Task: estimate the r2SCAN molecular dynamics result for the recoil ejection of HF from the surface of germanium (100) (clean p(2×2) asymmetric-dimer starting surface, HF uptake 6.3 nm⁻²) (HF with no covalent bonds to the surface and its F outermost, kicked as a whole along the outward normal with 1.415 eV, 1.28 nm² cell, 0 K, single trajectory) (remark: may be off, as the trajectory didn't conserve energy well).
Answer: maximum retarding force on the recoiling HF fragment 0.59 eV/Å, height gain of the HF at peak restoring force 0.430 Å, outgoing polar angle θ_out of HF at the point of escape 32 deg, in-plane centre-of-mass kinetic energy of the HF group as it comes free 0.11 eV, kinetic energy of the HF group about its centre of mass as it comes free 0.01 eV and kinetic energy in the slab upon escape of the HF species 0.31 eV